Simulation summary

With DFT-r2SCAN, we obtain for HfZrTiPd4As4 (Pm) (at 300 K) a size of cubic forces relative to harmonic forces in per cent for classical thermal motion of 19, a four-phonon scattering as a percentage of all scattering of heat-carrying phonons of 5 and a percentage contribution of tunneling to thermal conductivity of 4.
With DFT-r2SCAN, we obtain for lanthanum vanadate (LaVO4) (P4/nbm) (at 600 K) a size of cubic forces relative to harmonic forces in per cent for classical thermal motion of 21, a four-phonon scattering as a percentage of all scattering of heat-carrying phonons of 9 and a percentage contribution of tunneling to thermal conductivity of 15.
With r²SCAN+U, we obtain for calcite-type vanadium borate (at 600 K) a size of cubic forces relative to harmonic forces in per cent for classical thermal motion of 17, a four-phonon scattering as a percentage of all scattering of heat-carrying phonons of 7 and a percentage contribution of tunneling to thermal conductivity of 3.
With r²SCAN+rVV10, we obtain for AuAsS (Pca2_1) (at 300 K) a size of cubic forces relative to harmonic forces in per cent for classical thermal motion of 16, a four-phonon scattering as a percentage of all scattering of heat-carrying phonons of 12 and a percentage contribution of tunneling to thermal conductivity of 0.00.
With DFT-r2SCAN, we obtain for CaMnSe2 (R-3m) (at 600 K) a size of cubic forces relative to harmonic forces in per cent for classical thermal motion of 30, a four-phonon scattering as a percentage of all scattering of heat-carrying phonons of 31 and a percentage contribution of tunneling to thermal conductivity of 21.
Calculations on Cu2BS3 (Cc) (at 300 K) with DFT-r2SCAN yield a size of cubic forces relative to harmonic forces in per cent for classical thermal motion of 18, a four-phonon scattering as a percentage of all scattering of heat-carrying phonons of 8 and a percentage contribution of tunneling to thermal conductivity of 2.
Calculations on Ho2Cu(SO4)2(TeO3)2 (P-1) (at 600 K) with DFT-r2SCAN yield a size of cubic forces relative to harmonic forces in per cent for classical thermal motion of 19, a four-phonon scattering as a percentage of all scattering of heat-carrying phonons of 24 and a percentage contribution of tunneling to thermal conductivity of 33.
Calculations on Ca2Mn3O8 (C2/m) (at 300 K) with r²SCAN+U yield a size of cubic forces relative to harmonic forces in per cent for classical thermal motion of 13, a four-phonon scattering as a percentage of all scattering of heat-carrying phonons of 3 and a percentage contribution of tunneling to thermal conductivity of 2.
Calculations on YAlTiO5 (Pbam) (at 600 K) with DFT-r2SCAN yield a size of cubic forces relative to harmonic forces in per cent for classical thermal motion of 18, a four-phonon scattering as a percentage of all scattering of heat-carrying phonons of 8 and a percentage contribution of tunneling to thermal conductivity of 26.
Calculations on iron cobaltite (Co2FeO4) (Imma) (at 600 K) with r²SCAN+U yield a size of cubic forces relative to harmonic forces in per cent for classical thermal motion of 23, a four-phonon scattering as a percentage of all scattering of heat-carrying phonons of 7 and a percentage contribution of tunneling to thermal conductivity of 4.
Calculations on YFeO4 (I41/amd) (at 300 K) with r²SCAN+U yield a size of cubic forces relative to harmonic forces in per cent for classical thermal motion of 18, a four-phonon scattering as a percentage of all scattering of heat-carrying phonons of 13 and a percentage contribution of tunneling to thermal conductivity of 6.
Calculations on MgMnGe2O6 (C2/c) (at 300 K) with r²SCAN+U yield a size of cubic forces relative to harmonic forces in per cent for classical thermal motion of 15, a four-phonon scattering as a percentage of all scattering of heat-carrying phonons of 4 and a percentage contribution of tunneling to thermal conductivity of 6.
With r²SCAN+U, we obtain for Co2(SeO3)F2 (Pnma) (at 600 K) a size of cubic forces relative to harmonic forces in per cent for classical thermal motion of 24, a four-phonon scattering as a percentage of all scattering of heat-carrying phonons of 11 and a percentage contribution of tunneling to thermal conductivity of 23.
With DFT-r2SCAN, we obtain for BiSc3S6 (P2_1/m) (at 300 K) a size of cubic forces relative to harmonic forces in per cent for classical thermal motion of 17, a four-phonon scattering as a percentage of all scattering of heat-carrying phonons of 10 and a percentage contribution of tunneling to thermal conductivity of 24.
Calculations on Cu2BeSnSe4 (I-4) (at 300 K) with DFT-r2SCAN yield a size of cubic forces relative to harmonic forces in per cent for classical thermal motion of 21, a four-phonon scattering as a percentage of all scattering of heat-carrying phonons of 15 and a percentage contribution of tunneling to thermal conductivity of 2.
Calculations on bismuth diselenide (BiSe2) (C2/m) (at 300 K) with r²SCAN+rVV10 yield a size of cubic forces relative to harmonic forces in per cent for classical thermal motion of 20, a four-phonon scattering as a percentage of all scattering of heat-carrying phonons of 10 and a percentage contribution of tunneling to thermal conductivity of 11.
With DFT-r2SCAN, we obtain for NiAs-type PtSn (P63/mmc) (at 600 K) a size of cubic forces relative to harmonic forces in per cent for classical thermal motion of 29, a four-phonon scattering as a percentage of all scattering of heat-carrying phonons of 16 and a percentage contribution of tunneling to thermal conductivity of 5.
Calculations on CaScIrO6 (P-31c) (at 300 K) with DFT-r2SCAN yield a size of cubic forces relative to harmonic forces in per cent for classical thermal motion of 17, a four-phonon scattering as a percentage of all scattering of heat-carrying phonons of 5 and a percentage contribution of tunneling to thermal conductivity of 6.
Calculations on indium arsenate (InAsO4) (Pnma) (at 300 K) with DFT-r2SCAN yield a size of cubic forces relative to harmonic forces in per cent for classical thermal motion of 15, a four-phonon scattering as a percentage of all scattering of heat-carrying phonons of 8 and a percentage contribution of tunneling to thermal conductivity of 7.
With r²SCAN+rVV10, we obtain for ordered Sr0.75Ca0.25S (Cmmm) (at 600 K) a size of cubic forces relative to harmonic forces in per cent for classical thermal motion of 24, a four-phonon scattering as a percentage of all scattering of heat-carrying phonons of 13 and a percentage contribution of tunneling to thermal conductivity of 5.
With r²SCAN+rVV10, we obtain for ordered MgTe0.75Se0.25 (P-4m2) (at 300 K) a size of cubic forces relative to harmonic forces in per cent for classical thermal motion of 22, a four-phonon scattering as a percentage of all scattering of heat-carrying phonons of 16 and a percentage contribution of tunneling to thermal conductivity of 1.
Calculations on SrPtTeO6 (P312) (at 300 K) with DFT-r2SCAN yield a size of cubic forces relative to harmonic forces in per cent for classical thermal motion of 13, a four-phonon scattering as a percentage of all scattering of heat-carrying phonons of 5 and a percentage contribution of tunneling to thermal conductivity of 1.
With DFT-r2SCAN, we obtain for tritin tetroxide (Sn3O4) (P4_2/mbc) (at 600 K) a size of cubic forces relative to harmonic forces in per cent for classical thermal motion of 24, a four-phonon scattering as a percentage of all scattering of heat-carrying phonons of 13 and a percentage contribution of tunneling to thermal conductivity of 12.
With DFT-r2SCAN, we obtain for LuY15O24 (C2) (at 300 K) a size of cubic forces relative to harmonic forces in per cent for classical thermal motion of 14, a four-phonon scattering as a percentage of all scattering of heat-carrying phonons of 2 and a percentage contribution of tunneling to thermal conductivity of 6.
Calculations on Bi2Ge2Te5 (R3m) (at 600 K) with r²SCAN+rVV10 yield a size of cubic forces relative to harmonic forces in per cent for classical thermal motion of 29, a four-phonon scattering as a percentage of all scattering of heat-carrying phonons of 17 and a percentage contribution of tunneling to thermal conductivity of 17.
Calculations on YMnAlO5 (Pbam) (at 600 K) with r²SCAN+U yield a size of cubic forces relative to harmonic forces in per cent for classical thermal motion of 18, a four-phonon scattering as a percentage of all scattering of heat-carrying phonons of 5 and a percentage contribution of tunneling to thermal conductivity of 13.
With DFT-r2SCAN, we obtain for D022 NbPd3 (at 600 K) a size of cubic forces relative to harmonic forces in per cent for classical thermal motion of 22, a four-phonon scattering as a percentage of all scattering of heat-carrying phonons of 24 and a percentage contribution of tunneling to thermal conductivity of 4.
Calculations on double perovskite Ba2CaIrO6 (at 600 K) with DFT-r2SCAN yield a size of cubic forces relative to harmonic forces in per cent for classical thermal motion of 24, a four-phonon scattering as a percentage of all scattering of heat-carrying phonons of 46 and a percentage contribution of tunneling to thermal conductivity of 25.
Calculations on AgCd2GaTe4 (I-42m) (at 300 K) with r²SCAN+rVV10 yield a size of cubic forces relative to harmonic forces in per cent for classical thermal motion of 23, a four-phonon scattering as a percentage of all scattering of heat-carrying phonons of 26 and a percentage contribution of tunneling to thermal conductivity of 4.
With DFT-r2SCAN, we obtain for MnPd2 (Pnma) (at 300 K) a size of cubic forces relative to harmonic forces in per cent for classical thermal motion of 18, a four-phonon scattering as a percentage of all scattering of heat-carrying phonons of 7 and a percentage contribution of tunneling to thermal conductivity of 6.
With DFT-r2SCAN, we obtain for BiGa2S4 (P4/nnc) (at 300 K) a size of cubic forces relative to harmonic forces in per cent for classical thermal motion of 17, a four-phonon scattering as a percentage of all scattering of heat-carrying phonons of 7 and a percentage contribution of tunneling to thermal conductivity of 4.
With r²SCAN+rVV10, we obtain for BiSiTe3 (R-3) (at 300 K) a size of cubic forces relative to harmonic forces in per cent for classical thermal motion of 18, a four-phonon scattering as a percentage of all scattering of heat-carrying phonons of 8 and a percentage contribution of tunneling to thermal conductivity of 4.